DFT results

According to PBEsol+SOC, V4FeW3 (Im-3m) (remark: doubtful: it includes the strain energy of another functional's geometry) has a ΔH_mix relative to VW (Pm-3m) and VFe (Pm-3m) of -2.253 meV atom⁻¹.

According to DFT-LDA, cubic perovskite CsMgCl3 (Pm-3m) has a max. Γ phonon freq. (computed cell) of 288.6 cm⁻¹.

According to r2SCAN-L, scheelite LuVO4 (biaxially strained by +1.2% in the (110) plane) has a calculated lowest direct bandgap of 2.534 eV. Measurements on unstrained LuVO4 (I41/amd) find a band gap of 3.8 eV (single crystal).

According to GGA-PBEsol, AlCdInO4 (R3m) (remark: without LO-TO splitting) has a maximum zone-center phonon frequency (no LO-TO splitting) of 672 cm⁻¹.